Calculated properties

crystal, symmetry, case, method, remark, quadrupole coupling eQVzz/h of ⁶³Cu [MHz], field-gradient asymmetry η
α-quartz SiO2, P3221, "N on O's site next to interstitial Cu, charge +1, spin 1/2, about C1 symmetry, nucleus: Cu with 1 N at 1.82 Å and 3 O at 1.93 to 2.31 Å, part of the defect and with the most spin", HSE06, not checked against measurements, -61.1, 0.37